DFT results

Cu_Ga + H near the interface of amorphous Al₂O₃ on amorphous InGaZnO₄, z = 1.9 Å into amorphous InGaZnO₄, with z = 0 at interface 1 by HISS (remark: one site in one model; a metastable level in HSE06; includes a wider rearrangement of the stack; its depth differs with its charge; the same calculation in HSE06 missed its lab check) -> thermodynamic charge-state transition energy (+3/+2) measured from the valence band top of amorphous InGaZnO₄ 1.33 eV, thermodynamic charge-state transition energy (+2/+1) measured from the valence band top of amorphous InGaZnO₄ 1.71 eV
an O vacancy near the interface of amorphous SiO2 on amorphous InGaZnO4 (model 2), 1.2 Å into the amorphous InGaZnO4 from interface 1, at a site bonded to 1 In + 2 Zn by HISS (remark: one site in one model; a metastable level in HSE06; the glass itself may hold the carrier; the same calculation in HSE06 missed its lab check) -> thermodynamic charge-state transition energy (+1/0) measured from the valence band top of amorphous InGaZnO₄ 2.67 eV